compound  case  functional  remark  oxygen-17 quadrupolar coupling C_Q [MHz]
low-density amorphous structure of InGaZnO4 at 5.53 grams per cubic centimetre  O atom (bonded to 2 In and 1 Ga at 1.81 to 2.18 Å), melt-quench model no. 8, without defects  LAK on r2SCAN geometries  such values missed their lab check; a learned potential made the glass; the sign means little, as η is near 1  4.57